DFT results

PBEsol on HSE06 geometries run on diamond cubic silicon (Fd-3m, no. 227), Cr_i–Al_Si complex, charge +1, spin 2, about Cs symmetry, nucleus: Cr with 1 Al at 2.48 Å and 9 Si at 2.53 to 2.83 Å, part of the defect and with the most spin finished: integrated spin magnetization in the atom's Voronoi volume = 3.015 electrons
DD-PBE0 on HSE06 geometries run on baddeleyite-type hafnia, H_i–F_O complex, charge +1, spin 1/2, on the O site with 3 Hf at a mean 2.08 Å, about C1 symmetry, nucleus: Hf with 7 O at 2.03 to 2.29 Å, 3.53 Å from the atom with the most spin (remark: this charge is never the stable one) finished: integrated spin magnetization in the atom's Voronoi volume = 0.012 electrons
r2SCAN on HSE06 geometries run on alpha-quartz silica (P3_221, no. 154), O_i–Sn_Si complex, charge +1, spin 1/2, about C1 symmetry, nucleus: Si with 4 O at 1.59 to 1.62 Å, 5.17 Å from the atom with the most spin finished: integrated spin magnetization in the atom's Voronoi volume = 0.000 electrons
hybrid DFT (HSE06) run on 4H-silicon carbide (P6_3mc, no. 186), C_i, 4H polytype, charge -1, spin 1/2, about Cs symmetry, nucleus: Si with 4 C at 1.78 to 1.90 Å, 1.78 Å from the atom with the most spin, the lower in isotropic coupling's size of 2 such finished: integrated spin magnetization in the atom's Voronoi volume = 0.010 electrons, site-projected net spin of s character (PAW sphere) = -0.003 electrons, p contribution to the site's PAW-sphere spin magnetisation = -0.008 electrons, N_d↑ − N_d↓ in the atom's PAW sphere = 0.012 electrons
r2SCAN on HSE06 geometries run on beta-Si3N4 (P63/m), vacancy of Si next to interstitial O, charge +3, spin 1/2, about C1 symmetry, nucleus: Si with 4 N at 1.72 to 1.83 Å, 2.74 Å from the atom with the most spin finished: integrated spin magnetization in the atom's Voronoi volume = 0.011 electrons